gaseous GaMe2(tBu) / PBE0-D3(BJ) / r_min(Ga–C), centre to ligand: 1.968 Å / longest Ga–C coordination distance at the Ga center: 1.995 Å / intrinsic atomic orbital charge on the central Ga: 0.89 e / q_Bader(Ga), central atom: 1.30 e
(Be, O)-codoped rock-salt GaN with 2.08% of the cations replaced by Be and 2.08% of the anions by O, fully relaxed, single Ga₄₇BeN₄₇O SQS / r2SCAN+rVV10 / crystal volume per cation-sublattice site: 18.62 Å3
MoO₂Cl* → MoOCl* + O* on the Si-terminated tetragonal MoSi₂(112) surface / harmonic transition-state theory on rev-vdW-DF2 (remark: this method missed its lab check on barriers; the surface itself rearranges; the saddle has no imaginary mode on a rigid slab) / log10 of the rate constant of the forward reaction in s⁻¹ at 200 °C: 3.4 / log10 of the rate constant of the forward reaction in s⁻¹ at 300 °C: 5.0 / log10 of the rate constant of the forward reaction in s⁻¹ at 400 °C: 6.1
the gas-phase dissociation PCl2(OtBu)⁻ → PCl2 + OtBu⁻ / ωB97M-V//ωB97X-D3(BJ) (remark: not checked against measurements) / dissociation energy D_0: 2.86 eV
gas-phase dissociative ionization e⁻ + AlMe2(NHtBu) → AlMe2⁺ + NHtBu + 2 e⁻ / r2SCAN-D4//ωB97X-D3(BJ) (remark: not checked against measurements) / thermodynamic threshold energy at 0 K: 10.36 eV
SiOCH, modeled as methylated amorphous SiO₂ with 2.8 Si-CH₃ and 1.4 OH per nm², reaction O-H* + HfCpCl3 → O-Hf(C5H5)Cl2* + HCl (HfCpCl3 = trichloro(cyclopentadienyl)hafnium), simulation cell cross-section 1.45 nm² / r2SCAN+rVV10 (remark: one patch of a glass that a learned potential made; the slab may have a lower form) / Bader net atomic charge of the reacting O at the saddle point: -1.49 e / Bader net atomic charge of the reacting H at the saddle point: 0.49 e / Bader net atomic charge of the reacting Hf at the saddle point: 2.41 e / Bader net atomic charge of the reacting Cl at the saddle point: -0.56 e
one W atom on free-standing pristine monolayer 1H-MoTe2 / rev-vdW-DF2 on r2SCAN+rVV10 geometries (remark: not checked against measurements; assumes that the spin changes freely) / permeation barrier across the sheet, referenced to the lowest-energy site: 4.42 eV
CCOH_ads on iridium (211) / optB88-vdW//rev-vdW-DF2 (remark: the same calculation in rev-vdW-DF2 missed its lab check) / formation energy relative to CH₄(g), H₂O(g) and H₂(g): 2.12 eV